Calculated properties

Compound	Space group	Method	Remark	net magnetization [Bohr magnetons per atom]
Bi$_{4}$CdTe$_{7}$	#164	r²SCAN+rVV10	-	0.00
half-Heusler ZrIrAs	-	r2SCAN meta-GGA	-	0.00
Y$_{2}$Be$_{2}$SiO$_{7}$	#113	r2SCAN meta-GGA	-	0.00
Pr2O2Se	Amm2	r2SCAN meta-GGA	4f moments left out	0.00
Y5InGe2	Cmcm	r2SCAN meta-GGA	-	0.00
LiLaSbAs	#129	r²SCAN+rVV10	-	0.00
Li$_{2}$PdAu	#119	r2SCAN meta-GGA	-	0.00
BaCdGa	#187	DFT-LDA	-	0.00
TeO$_{2}$	#43	PBE0	-	0.00
Cs$_{3}$Ge$_{3}$BrCl$_{8}$	#38	r²SCAN+rVV10	-	0.00
Na2InSb	I4/mmm	r2SCAN meta-GGA	-	0.00
KSnF3	Pnma	r²SCAN+rVV10	-	0.00
ReNCl4	I4	rev-vdW-DF2	-	0.00
wolframite InTaO$_{4}$	-	r2SCAN meta-GGA	-	0.00
LiPdBe	#129	GGA-PBEsol	-	0.00
CdTi(BO$_{3}$)$_{2}$	#167	r²SCAN+rVV10	-	0.00
LiAg$_{2}$Al	#225	r2SCAN meta-GGA	-	0.00
Na$_{2}$BaNiSi$_{3}$	#63	r²SCAN+rVV10	-	0.00
antiperovskite Y$_{3}$InC	-	r²SCAN+rVV10	-	0.00
Li$_{2}$VO$_{3}$	#12	r²SCAN+U	-	0.00
Ag$_{2}$ZnI$_{4}$	#82	r²SCAN+rVV10	-	0.00
LaYSiI2	C2/m	r²SCAN+rVV10	-	0.00
AgReO$_{4}$	#63	r2SCAN meta-GGA	-	0.00
SrZnAl$_{2}$Si	#107	r2SCAN meta-GGA	-	0.00